First-principles data

crystal; symmetry; case; theory; remark; result
originally adsorbate-free amorphous InGaZnO4 following an uptake of 6.0 HBr per nm²; -; reaction HBr(g) → HBr(surface, split or whole), 1.16 nm² cell; HSE06//r2SCAN+rVV10; "not checked against measurements; a rebuilt layer, which a real surface needn't reach; one patch of a glass that a learned potential made"; "mean differential reaction energy over the range from zero to this coverage -1.79 eV; avg. reaction energy, initial coverage 3.4 nm⁻², final coverage as stated -1.19 eV"
cleavage of chlorine from surface-bound WCl5, with WCl4 and Cl both staying adsorbed, on tetragonal WSi2(112) terminated by silicon; -; -; rev-vdW-DF2; "this method missed its lab check; a reactant or product has no intact minimum; further bonds break past the saddle"; "reaction barrier measured from the adsorbed reactant 0.10 eV; ETS relative to the gas-phase reactant -2.80 eV"
reaction Ta((CH3)3CNH)(NH3)* → Ta((CH3)3CNH)(NH2)* + H* on N-terminated ε-TaN(10-11); -; -; harmonic transition-state theory on optB88-vdW//rev-vdW-DF2; "the same calculation in rev-vdW-DF2 missed its lab check on barriers; the barrier may be too low, as DFT didn't follow the whole path"; "log10(kf/s⁻¹) at 200 °C 8.3; log10(kf/s⁻¹) at 300 °C 9.0; log10(kf/s⁻¹) at 400 °C 9.5; log10 of the reverse rate constant in s⁻¹ at 300 °C, per site at unit coverages -4.0"
vacuum-separated Hf0.5Zr0.5O2 (101) slab containing 5 cation planes and constructed from the tetragonal structure (space group P42/nmc); -; indexed on a 3.6 × 3.6 × 5.2 Å cell, Hf and Zr in alternate planes, with 3 HCl taken up on each face per 45 Å² cell; one-shot HSE06 on r2SCAN+rVV10 orbitals and geometries; not checked against measurements; bulk energy difference ΔE, parent phase minus monoclinic (P21/c) phase 125.9 meV per cation
W substituting for Ru in amorphous Ru80P20; -; mean over sites; RPBE on r2SCAN geometries; "not checked against measurements; a learned potential made the glass"; substitutional formation energy referenced to bulk W and bulk Ru -0.36 eV
tetragonal Hf-Ni compound Hf9Ni11; No. 87; r2SCAN structure; DFT-r2SCAN; -; "specific Sharvin conductance, (001) plane 0.321 ×10¹⁵ S/m²; specific Sharvin conductance, (100) plane 0.328 ×10¹⁵ S/m²; specific Sharvin conductance, (110) plane 0.327 ×10¹⁵ S/m²; specific Sharvin conductance, (101) plane 0.335 ×10¹⁵ S/m²; specific Sharvin conductance, (111) plane 0.336 ×10¹⁵ S/m²"
the reaction 3 Al(CH3)3(g) + TiI4(g) → Al3Ti(s) + 5/2 C2H6(g) + 4 CH3I(g); -; -; ωB97M-V with measured sublimation enthalpies and rev-vdW-DF2's formation energy of the solid; this method missed its lab check; reaction enthalpy at 298 K 1.00 eV
third intermediate in the aqueous cleavage of the Si-N bond of Si(NH2)2F-NHSiH3 (a cluster model of silicon nitride) by acid hydrolysis with H3O⁺; -; "6 further explicit waters, etchant at 1 mol/L, associative path; at this point: adduct"; ωB97M-V/SMD//B3LYP-D4; -; "Wiberg index of the scissile Si–N bond to the leaving group 0.82; IAO-derived charge of the silicon center 1.84 e; partial charge on the leaving nitrogen from intrinsic atomic orbital analysis -1.18 e; WBI of the newly formed Si–O bond 0.75"
surface-hydroxylated m-HfO2(001) (7.6 OH_br/nm²); -; "N atom (in C9H24HfN3; bonded to 2 C and Hf; one of 2 alike) of the adsorbed product of the step O-H* + Hf(NEtMe)4 → O-Hf(NEtMe)3* + HNEtMe, coverage 0.95 per nm²"; r2SCAN on r2SCAN+rVV10 geometries; the product may have lower forms; "Bader effective charge of nitrogen in the ground state -1.30 e; Q_Bader of N (final state, incl. core-hole charge) -1.20 e; gain in QTAIM electron population of the adsorbate due to the core hole (exaggerates the charge transfer) 0.16; initial-state N 1s CLS range over like atoms (max − min) 0.15 eV"
a shorted capacitor of wurtzite Al0.86Sc0.14N (0001) between Pt(111) electrodes; -; 8 cation planes thick, ordered alloy with zigzag chains of the rarer cation, fcc Pt strained to fit the film, abrupt single-domain model, planes counted from the interface that the polarization points away from; r2SCAN+rVV10; not checked against measurements; "out-of-plane polar offset Δz(cation–anion) at cation plane 7 0.56 Å; out-of-plane polar offset Δz(cation–anion) at cation plane 8 0.61 Å"
isolated slab with 8 metal-atom layers built from bulk ferroelectric Pca21 ZrO2 in the (011) orientation; -; polar axis c, with 1 × (O added as a peroxide) on each face per 38 Å² cell, faces named by its polarization as cut; PBEsol on r2SCAN+rVV10 geometries; "not checked against measurements; the film left that phase as it relaxed, and what it became depends on the search; rough, as the bare film leaves this phase"; energy to add oxygen from O2 to the adsorbate-free film as peroxide, per added atom (negative if downhill) 0.039 eV
atomic Ca(ads) on the Ca-terminated (010) plane of CrB-type CaSi; -; ideal cut, lowest-energy termination; RPBE + transition-state theory with r2SCAN vibrations; "the same calculation in r2SCAN missed its lab check on pure metals' adatoms; uses lower magnetic states in which it wasn't relaxed"; "log10[Dd (cm²/s)] across [001] at T = 300 °C -6.8; log10 of the surface mass-transport diffusivity δD (cm³/s) at 100 °C across [001], stoichiometric crystal -35.8; log10 of the surface mass-transport diffusivity δD (cm³/s) at 300 °C across [001], stoichiometric crystal -26.5; log10 of the surface mass-transport diffusivity δD (cm³/s) at 400 °C across [001], stoichiometric crystal -23.9"
SiO2 on Si(110); -; mean line of the regular Si atoms inside the amorphous SiO2 in a stack; PBEsol ΔSCF on HSE06 geometries; "one small model of the interface; includes this model's interface dipole"; BE(Si 2p) from the valence-band edge EV of Si after calibration against a single measured line 103.24 eV
Si2N2O; Cmc21; O on N's site next to a vacancy of N, charge +1, spin 1/2, about C1 symmetry, nucleus: Si with 1 O at 1.62 Å and 3 N at 1.71 to 1.73 Å, 3.0 Å from the atom with the most spin; r2SCAN on HSE06 geometries; this charge is never the stable one; spin density integrated over the atom's Voronoi cell 0.007 electrons
bare (0001) face of cobalt; -; "reaction Ru(tmm)(CO)3 → Ru(tmm)(CO)2* + CO* (Ru(tmm)(CO)3 = tricarbonyl(trimethylenemethane)ruthenium) at a full inhibitor layer of ethanol (bound by EtOH → C2H5O* + ½ H2; 5.4 per nm²), 1.47 nm² cell, gas at 10 Pa"; transition-state theory on rev-vdW-DF2//r2SCAN+rVV10; "not checked against measurements; a spectator ligand has slipped on or left its metal; from a constrained structure, not a true saddle; the inhibitors move aside, over an unknown barrier; the product can fall back, so it assumes a further step that takes 1 s; the top may be a constrained point on the way into the layer; with estimated vibrations"; "log₁₀ of the net reaction rate per surface site (s⁻¹) at 150 °C, side reactions ignored -18.9; log₁₀ of the net reaction rate per surface site (s⁻¹) at 250 °C, side reactions ignored -17.1; log₁₀ of the net reaction rate per surface site (s⁻¹) at 350 °C, side reactions ignored -16.8"
antipolar Pbca phase of HfO2 with Al substituted on 6.25% of the cation sites and 1.56% of the O sites vacant for charge compensation; -; clamped to the polar phase's (001) plane at 0% biaxial strain, in its own lowest orientation, one quasi-random Hf30Al2O63 cell; r2SCAN+rVV10; -; "average QTAIM atomic charge of Al 2.60 e; average QTAIM atomic charge of Hf 2.72 e; average QTAIM atomic charge of O -1.38 e"
t-Hf0.5Zr0.5O2 (space group P42/nmc) co-doped with 12.5% Y and 6.25% Ce on cation sites plus 3.12% compensating V_O per O site; -; stress-free, one quasi-random Hf13Zr13Y4Ce2O62 cell; DFT-PBEsol; "the same calculation in r2SCAN+rVV10 missed its lab check; the polar phase is strongly distorted; a more distorted form of the stress-free polar phase is lower; the tetragonal cell is distorted, and is tetragonal only on average; nearer to cubic than to tetragonal"; E − E_Pca2_1 -40.8 meV per formula unit
P solutes at the coherent Σ3 (112) twin, tilt axis [1-10], in bcc Mo; -; substituting for Mo, 2.74 solute atoms per nm²; r2SCAN + Landauer transport; "this method missed its lab check on pure metals' clean boundaries; may not be converged"; "ΔγGB (specific resistance change from the clean GB) 0.276 fΩ m²; RA 0.937 fΩ m²; mean probability of electron backscattering at the interface 52.9 %; Landauer–Büttiker conductance per unit area 0.5649 ×10¹⁵ S/m²"
Si3Ge (P-4m2) with a substitutional In concentration of 7.5×10²⁰/cm³ (2.08% of Si lattice sites); -; ordered alloy, periodic array of neutral dopants, site beside 2 Si and 2 Ge, at the undoped r2SCAN lattice, site symmetry mm2, no spin-orbit coupling; LAK on r2SCAN geometries; "not checked against measurements; another form is close in energy, and other methods may prefer it"; "depth of EF below the valence-band edge for rigid undoped-host bands with the same hole count 0.279 eV; density of states at the Fermi energy for a rigid-band model of the pristine host with equal hole density 4.5e+21 per eV per cm³"
an isolated pair of neutral Fe and Hg atoms; -; lowest electronic state found, spin-unrestricted; scalar-relativistic r2SCAN; -; "⟨S²⟩ at 1.4 Å 2.11; ⟨S²⟩ at 1.5 Å 2.43; ⟨S²⟩ at 1.6 Å 6.14; ⟨S²⟩ at 1.8 Å 6.08; ⟨S²⟩ at 2 Å 6.07; ⟨S²⟩ at 2.2 Å 6.06"
single germanium atom substituted into the iridium lattice 3.8 Å beneath the (100) face; -; -; rev-vdW-DF2; the real surface reconstructs, unlike this one; "vertical position of Ge above the clean surface's outermost atoms -3.78 Å; off-center displacement of Ge 0.01 Å; minimum Ge–Ir interatomic distance 2.72 Å; Bader charge on Ge 0.64 e; maximal displacement magnitude among host atoms 0.03 Å"
H⁻ formation from gaseous AlH(PH3) by electron-induced ion-pair dissociation, leaving Al(PH3)⁺; -; -; r2SCAN-D4//ωB97X-D3(BJ); not checked against measurements; reaction threshold energy from thermochemistry at 0 K 7.80 eV
first transition structure in the reaction where H3PO4 cleaves the Si–N bond of Si(OH)3–NH2 (a molecular model of silicon nitride) in water; -; "3 further explicit waters, etchant at 1 mol/L, associative path; at this point: Si-O forms"; B3LYP-D4/C-PCM; -; "Si–N(leaving group) distance 1.836 Å; magnitude of the unstable-mode frequency 56 cm⁻¹; forming Si–O bond distance 2.843 Å; angle θ between the incipient bond and the bond to the leaving group (LG) 168 °"
H-terminated Ge(110); -; "reaction SiH2Cl2(g) + H* → SiH2Cl* + HCl(g) (exchange with a surface group; the two bonds swap partners) at a surface Ge atom, 1.36 nm² cell"; r2SCAN+rVV10; not checked against measurements; "adsorption energy prior to reaction, negative for binding -0.26 eV; net reaction energy including product desorption, from separated reactants to separated products 0.58 eV; energy change from separated reactants to products still adsorbed on the surface 0.42 eV; desorption energy of the gas-phase product 0.16 eV"